DFT results

| Crystal | Symmetry | Case | Functional | Remark | Substitution energy [eV] |
|---|---|---|---|---|---|
| Sn3Ge3Se2Te4 | P1, #1 | Sb replacing Ge (site 3 of 3), 1 of 6 replaced | HSE06 hybrid DFT | doubtful: it includes the strain energy of another functional's geometry | 0.73 |